DFT results

Task: estimate the r2SCAN result for a Zn atom (neighbours O at 1.93, 2.00 and 2.02 Å; H at 1.69 Å; nearest metal Zn at 3.06 Å; 1.69 Å from the defect) at an O vacancy holding one H (charge +1; as H on metal; the missing O was bonded to 3 In and 1 Zn; nearest metals Zn at 2.1 Å, In at 2.1 Å, In at 2.6 Å, In at 3.1 Å and In at 3.2 Å) in amorphous indium zinc oxide with an atomic In:Zn ratio of 1:2 (remark: not checked against measurements; a learned potential made the glass; without the cell's charged background, about 0.2 eV higher per unit of positive charge; with the core hole its sign may differ).
Answer: initial-state Zn 1s binding-energy shift (relative to its element's mean in the defect-free film) 0.28 eV and initial-state Zn 1s binding-energy shift (relative to the same atom without the defect) 0.57 eV

Task: estimate the r2SCAN result for a Zn atom (bonded to 4 O; to 5 O without the defect; 2.61 Å from the defect) at an O vacancy (charge 0; the missing O was bonded to 2 Ga and 2 Zn; nearest metals Ga at 1.4 Å, Ga at 1.6 Å, Zn at 2.1 Å, Zn at 2.6 Å and Ga at 3.4 Å) in amorphous gallium zinc oxide with an atomic Ga:Zn ratio of 2:1 (remark: not checked against measurements; a learned potential made the glass; with the core hole its sign may differ).
Answer: initial-state Zn 1s binding-energy shift (relative to its element's mean in the defect-free film) -0.44 eV and initial-state Zn 1s binding-energy shift (relative to the same atom without the defect) -0.01 eV

Task: estimate the r2SCAN result for a Zn atom (bonded to 4 O; 3.99 Å from the defect) at interstitial H (charge +1; as a hydroxyl; nearest metals Ga at 2.5 Å, Zn at 2.5 Å, In at 3.0 Å, Ga at 3.4 Å and In at 3.4 Å) in amorphous In-Ga-Zn oxide (In:Ga:Zn = 1:4:1) (remark: not checked against measurements; a learned potential made the glass; without the cell's charged background, about 0.2 eV higher per unit of positive charge; with the core hole its sign may differ).
Answer: initial-state Zn 1s binding-energy shift (relative to its element's mean in the defect-free film) 0.29 eV and initial-state Zn 1s binding-energy shift (relative to the same atom without the defect) -0.09 eV

Task: estimate the r2SCAN result for a Zn atom (bonded to 4 O; 3.67 Å from the defect) at an O vacancy (charge +2; the missing O was bonded to 1 Ga and 2 Zn; nearest metals Zn at 2.3 Å, Zn at 3.0 Å, Ga at 3.4 Å, Zn at 3.5 Å and Ga at 3.6 Å) in InGaZnO4 in the amorphous phase (remark: not checked against measurements; a learned potential made the glass; includes a lasting rearrangement of the glass; without the cell's charged background, about 0.2 eV higher per unit of positive charge; with the core hole its sign may differ).
Answer: initial-state Zn 1s binding-energy shift (relative to its element's mean in the defect-free film) 0.42 eV and initial-state Zn 1s binding-energy shift (relative to the same atom without the defect) -0.03 eV